Calculated properties

| Formula | Space group | Theory | Energy of formation [eV per atom] |
|---|---|---|---|
| Cu3DyPb2Sr2O8 | No. 123 | DFT (r2SCAN) | -1.93 |